{"formula": "(100) 180° domain wall in orthorhombic Pca21 HfO2", "case": "with the tetragonal pattern reversed and the polar layers in register, strained across the polar axis by +1.5% along a and 0% along b", "xc": "DFT-PBEsol", "remark": "not checked against measurements", "wall energy [mJ/m²]": 288.5, "barrier for the whole wall to move one step (with oxygen crossing the cation plane) [mJ/m²]": 30.2, "change in polarization across the wall (with oxygen crossing the cation plane) [μC/cm²]": 137.8}